DFT results

[r²SCAN] HfNi₁₂Zn₃ in P4/mmm: theoretical energy band gap = 0.00 eV